Task: estimate the PET-MAD-S 1.6+D3(BJ) (machine-learned potential) result for Ir1 K1 S2 (#166).
Answer: K0 72 GPa

Q: What does DFT (PBEsol) give for In2 La1 Pd1 Si1 (#44)?
A: The K0 is 88 GPa.

Q: What does MACE-MPA-0+D3(BJ) (machine-learned potential) give for Ga1 Li1 S1 Te1 (#9)?
A: The K0 is 39 GPa.

Task: estimate the DFT (PBEsol) result for Li1 Te2 Y1 (#123).
Answer: K0 49 GPa

Q: What does GAM give for F6 Fe1 Li1 (#149)?
A: The K0 is 28 GPa.

Task: estimate the MACE-MPA-0 (machine-learned potential) result for CsNbO3 (P4mm).
Answer: K0 57 GPa

Q: What does DFT (PBEsol) give for Al1 In2 Mg2 Rh1 (#12)?
A: The K0 is 80 GPa.

Q: What does MACE-MPA-0 (machine-learned potential) give for hafnium diantimonide (HfSb₂) (#140)?
A: The K0 is 102 GPa.